First-principles data

amorphous SiO2 surface bearing 4.1 OH groups per nm², reaction Ru(tmm)(CO)3 → Ru(tmm)(CO)2* + CO (Ru(tmm)(CO)3 = tricarbonyl(trimethylenemethane)ruthenium) at a full inhibitor layer of butanoic acid (bound by nPrCOOH + OH* → C4H7O2* + H2O; 3.4 per nm²), less one molecule per cell,, 1.45 nm² cell by r2SCAN+rVV10 (remark: not checked against measurements; one patch of a glass that a learned potential made; the slab has a lower form) → reaction energy from the separated reactants to the adsorbed products 0.85 eV, reaction energy including product desorption, relative to the separated reactants 0.99 eV
surface reaction CH2(ads) + O(ads) → CH(ads) + OH(ads) on Ru(10-15) by rev-vdW-DF2 (remark: not checked against measurements) → ΔE_rxn (species adsorbed separately) -0.20 eV
PH2* → PH* + H* on Al/Ni-terminated NiAl(110) by optB88-vdW//rev-vdW-DF2 (remark: not checked against measurements) → ΔE_rxn (species adsorbed separately) -0.53 eV
H transfer from adsorbed N2H4 to adsorbed acac, giving Hacac* + NH2NH*, on Mo(321), Hacac: acetylacetone (enol), acac: acetylacetonate by optB88-vdW//rev-vdW-DF2 (remark: not checked against measurements) → ΔE_rxn (species adsorbed separately) 0.09 eV
the reaction CCHCHC(O)CHC* → CCHCHCCHC* + O* on Rh(111) by r2SCAN+rVV10//rev-vdW-DF2 (remark: not checked against measurements; the slab's lower magnetic state isn't used) → ΔE_rxn (species adsorbed separately) -0.38 eV
otherwise unpassivated Si(001)-(2×1), reaction GeH2* → GeH* + H* (decomposition of an adsorbed fragment; the group's H moves to a surface Si atom that is bonded to its site) bridging neighbouring atoms of two dimers in one row (Si and Si), 2.36 nm² cell by r2SCAN+rVV10 (remark: not checked against measurements; a state with two lone dangling bonds may have a lower, spin-polarized form) → ΔE_rxn -0.13 eV
the reaction AlI* → Al* + I* on Al/Sc-terminated Al3Sc(111) by RPBE//rev-vdW-DF2 (remark: this method puts whole depositions too far uphill) → ΔE_rxn (species adsorbed separately) 0.08 eV
the reaction CNH2* → CNH* + H* on Si-terminated PtSi(011) (axes b < a < c) by r2SCAN+rVV10//rev-vdW-DF2 (remark: not checked against measurements; the surface itself rearranges) → ΔE_rxn (species adsorbed separately) -0.01 eV